DFT results

| formula | space group | system | theory | remark | result | observed |
|---|---|---|---|---|---|---|
| RbICl₂ (rubidium dichloroiodide) | R3̄m, #166 | - | r²SCAN | - | V/N 34 A^3/atom | - |
| alpha-boron suboxide | - | -2% biaxial strain in the (0001) plane | GGA-PBEsol | without LO-TO splitting | maximum zone-center phonon frequency (no LO-TO splitting) 1186 cm⁻¹ | - |
| rock-salt lead(II) sulfide | - | - | GW (G0W0 from PBE) | - | computed E_gap 0.8 eV | band gap = 0.41 eV (cubic, 298 K) |
| HInO2 | Pmn21 | - | PET-OMAD-S (machine-learned potential) | without LO-TO splitting | maximum zone-center phonon frequency (no LO-TO splitting) 1927 cm⁻¹ | - |
| Ta₂RuAg | I4/mmm, #139 | - | r²SCAN | - | product of resistivity and electron mean free path in the ab plane 8.448 10⁻¹⁶ Ω m²; ρ × λ parallel to the c axis 9.294 10⁻¹⁶ Ω m² | - |
| ZrScN₂ | Pmmn, #59 | 2 + 2 superlattice | GGA-PBE | - | near-Fermi-level density of states (DOS, window half-width ≈ 0.4 eV) 0.219 states/eV per atom | - |
| delta-AuSn | - | - | RPBE | - | lowest zone-center optical phonon frequency (negative if imaginary) 51.07 cm⁻¹ | - |
| Ag₂Ga₃ | P3̄m1, #164 | - | PET-OMat-S (machine-learned potential) | - | arithmetic mean of the Voigt and Reuss shear moduli 8.32 GPa; Young's modulus E in the Hill approximation 23.96 GPa; C11 79.87 GPa; C12 57.97 GPa; C13 54.99 GPa; C33 93.63 GPa | - |